Q: What does HSE12s give for CdAg (space group I41/amd)?
A: The electronic DOS in a window of about ±0.2 eV centered on the Fermi energy is 0.249 states/eV per atom.